Crystal; Case; Functional; Remark; Result
uncovered (0001) face of ruthenium; "surface Ru atom (bonded to 9 Ru, and to O of the adsorbate; level with the adsorbate-free surface's top heavy atom) beside reacted HCOOH (split into CHO2 (on Ru) and H (on Ru)), coverage = 0.99/nm2"; PBEsol ΔSCF on r²SCAN+rVV10 geometries; other products may be lower; "E_B(Ru 3d5/2) (E_F = 0, calibrated to one experimental line) 279.87 eV; Ru 3d5/2 core-level shift with respect to the substrate line -0.12 eV"
bare RuAl(110); "surface Ru atom (bonded to H, 6 Al and 4 Ru; level with the adsorbate-free surface's top heavy atom; one of 4 alike) beside reacted Si2H6 (split into 2 × SiH (on Ru) and 4 × H (on Ru)), coverage 1.00 per nm²"; PBEsol ΔSCF on r²SCAN+rVV10 geometries; "its lab check passed, but had no case like this; its calibration, in a metal, may not carry over; other products may be lower"; E_B(Ru 3d5/2) (E_F = 0, calibrated to one experimental line) 278.64 eV